Simulation summary

According to PET-OMAD-S (machine-learned potential), Bi2 In1 Sn2 Tl1 [Pm] (periodic 1/1 multilayer) has a formation energy of 0.0 eV/atom.
At the DFT (PBEsol) level, Al2Ga2Se3STe2 [Pm] (2 + 2 superlattice) shows a formation energy of -0.6 eV/atom.
At the r2SCAN meta-GGA level, Nb1 Ni1 Pd1 [Pmmm] (periodic 1/1 multilayer) shows a formation energy of -0.3 eV/atom.
At the MACE-MPA-0 (machine-learned potential) level, Cr3 Fe3 N2 [P312] (periodic 2/2 multilayer) shows a formation energy of -0.2 eV/atom.
At the PET-OMat-S (machine-learned potential) level, Al4 Gd1 In2 Y1 [P4/mmm] (periodic 2/2 multilayer) shows a formation energy of -0.4 eV/atom.
According to r2SCAN meta-GGA, Hf1 N1 W2 [P4/nmm] has a formation energy of -0.9 eV/atom.
At the PET-MAD-S 1.6 (machine-learned potential) level, Nb2 Pt1 V2 [P2/c] (periodic 2/2 multilayer) shows a formation energy of -0.2 eV/atom.
According to DFT-LDA, B8 aluminium arsenide (remark: doubtful: it includes the strain energy of another functional's geometry) has a formation energy of -0.3 eV/atom. Experimentally, AlAs (F-43m) has a formation enthalpy of -27.8 kcal/mol (298 K).